compound, case, theory, remark, result
"methylated amorphous SiO2 (a model of SiOCH), with 2.8 Si-CH3 and 1.4 OH per nm²", "bis(tert-butylimido)bis(dimethylamido)molybdenum adsorbed, 1.45 nm² cell", transition-state theory on HSE06-D3(BJ)//r²SCAN+rVV10, not checked against measurements; one patch of a glass that a learned potential made; the slab may have a lower form, Arrhenius activation energy of molecular desorption (250 °C) 1.05 eV; log10 of the rate constant of molecular desorption in s⁻¹ (150 °C) 7.6; log10 of the rate constant of molecular desorption in s⁻¹ (250 °C) 10.0; log10 of the rate constant of molecular desorption in s⁻¹ (350 °C) 11.6; log10 of the rate constant of molecular desorption in s⁻¹ (450 °C) 12.8
amorphous Si3N4 with 4.3 F and 4.3 NH per nm², "(dimethylamino)trimethylsilane adsorbed, 1.16 nm² cell", transition-state theory on optB88-vdW//r²SCAN+rVV10, not checked against measurements; one patch of a glass that a learned potential made; the slab has a lower form, Arrhenius activation energy of molecular desorption (250 °C) 0.80 eV; log10 of the rate constant of molecular desorption in s⁻¹ (150 °C) 8.5; log10 of the rate constant of molecular desorption in s⁻¹ (250 °C) 10.4; log10 of the rate constant of molecular desorption in s⁻¹ (350 °C) 11.6; log10 of the rate constant of molecular desorption in s⁻¹ (450 °C) 12.4
non-crystalline HfO2 with 6.7 surface OH groups per square nanometer, "(cyclopentadienyl)tris(dimethylamido)hafnium adsorbed on a full inhibitor layer of methanesulfonic acid (bound by MeSO3H + OH* → CH3SO3* + H2O; 4.2 per nm²), less one molecule per cell,, simulation cell cross-section 1.19 nm²", transition-state theory on ωB97M-V//r²SCAN+rVV10, not checked against measurements; one patch of a glass that a learned potential made; the reference layer relaxed to a lower form; with estimated vibrations, Arrhenius activation energy of molecular desorption (250 °C) 0.93 eV; log10 of the rate constant of molecular desorption in s⁻¹ (150 °C) 8.1; log10 of the rate constant of molecular desorption in s⁻¹ (250 °C) 10.2; log10 of the rate constant of molecular desorption in s⁻¹ (350 °C) 11.6
clean Ru(0001) surface, "(cyclopentadienyl)tris(dimethylamido)hafnium adsorbed on a full inhibitor layer of trimethoxy(propyl)silane (bound by Si(nPr)(OMe)3 → SiC6H15O3* + ½ H2; 1.9 per nm²), less one molecule per cell,, simulation cell cross-section 1.57 nm²", transition-state theory on optB88-vdW//r²SCAN+rVV10, not checked against measurements; with estimated vibrations, Arrhenius activation energy of molecular desorption (250 °C) 1.89 eV; log10 of the rate constant of molecular desorption in s⁻¹ (150 °C) 1.3; log10 of the rate constant of molecular desorption in s⁻¹ (250 °C) 5.7; log10 of the rate constant of molecular desorption in s⁻¹ (350 °C) 8.6
amorphous Al2O3 with 7.2 OH per nm², "GeCl4 adsorbed, 1.11 nm² cell", transition-state theory on HSE06-D3(BJ)//r²SCAN+rVV10, not checked against measurements; includes a surface proton's move; one patch of a glass that a learned potential made; the slab has a lower form, Arrhenius activation energy of molecular desorption (250 °C) 0.88 eV; log10 of the rate constant of molecular desorption in s⁻¹ (150 °C) 6.6; log10 of the rate constant of molecular desorption in s⁻¹ (250 °C) 8.6; log10 of the rate constant of molecular desorption in s⁻¹ (350 °C) 10.0; log10 of the rate constant of molecular desorption in s⁻¹ (450 °C) 10.9
clean W(110) surface, "SiH3(NSi2H6) adsorbed on a full inhibitor layer of (dimethylamino)trimethylsilane (bound by SiMe3(NMe2) → SiC5H14N* + ½ H2; 2.0 per nm²), simulation cell cross-section 1.48 nm²", transition-state theory on rev-vdW-DF2//r²SCAN+rVV10, "not checked against measurements; the inhibitors move aside, over an unknown barrier; with estimated vibrations", Arrhenius activation energy of molecular desorption (250 °C) 2.42 eV; log10 of the rate constant of molecular desorption in s⁻¹ (150 °C) -7.2; log10 of the rate constant of molecular desorption in s⁻¹ (250 °C) -1.7; log10 of the rate constant of molecular desorption in s⁻¹ (350 °C) 2.0
bare Mo(110), "bis(ethylcyclopentadienyl)ruthenium adsorbed on a full inhibitor layer of trimethoxy(propyl)silane (bound by Si(nPr)(OMe)3 → SiC5H13O2* + CH2O* + ½ H2; 2.0 per nm²), less one molecule per cell,, 1.54 nm² cell", transition-state theory on r²SCAN+rVV10, not checked against measurements; with estimated vibrations, Arrhenius activation energy of molecular desorption (250 °C) 2.04 eV; log10 of the prefactor of molecular desorption in s⁻¹ (250 °C) 18.4; log10 of the rate constant of molecular desorption in s⁻¹ (150 °C) -5.9; log10 of the rate constant of molecular desorption in s⁻¹ (250 °C) -1.2; log10 of the rate constant of molecular desorption in s⁻¹ (350 °C) 1.9
"TiN(111) capped by 1 ML O in the next-layer N positions, with one in three O bearing H", "MoF6 adsorbed, simulation cell cross-section 0.93 nm²", transition-state theory on r²SCAN+rVV10, not checked against measurements; includes a rearrangement of the surface, Arrhenius activation energy of molecular desorption (250 °C) 2.03 eV; log10 of the prefactor of molecular desorption in s⁻¹ (250 °C) 16.4; log10 of the rate constant of molecular desorption in s⁻¹ (150 °C) -7.8; log10 of the rate constant of molecular desorption in s⁻¹ (250 °C) -3.1; log10 of the rate constant of molecular desorption in s⁻¹ (350 °C) 0.0; log10 of the rate constant of molecular desorption in s⁻¹ (450 °C) 2.2
"Cu2O(100) model of the Cu native oxide, with 5.6 bridging OH sites per nm²", "MoCl5 adsorbed on a full inhibitor layer of butanethiol (bound by BuSH + OH* → C4H9S* + H2O; 5.6 per nm²), simulation cell cross-section 1.43 nm²", transition-state theory on r²SCAN+rVV10, "not checked against measurements; the adsorbed precursor is ionized, so this holds only at about one per cell; with estimated vibrations", Arrhenius activation energy of molecular desorption (400 °C) 0.82 eV; log10 of the prefactor of molecular desorption in s⁻¹ (400 °C) 16.5; log10 of the rate constant of molecular desorption in s⁻¹ (250 °C) 8.6; log10 of the rate constant of molecular desorption in s⁻¹ (400 °C) 10.4; log10 of the rate constant of molecular desorption in s⁻¹ (550 °C) 11.5